Calculated properties

When rock-salt NbC is calculated with MACE-MPA-0 (machine-learned potential), the formation enthalpy is -0.55 eV atom⁻¹. When it is measured, the formation enthalpy is -33 kcal/mol (NaCl type, 298 K).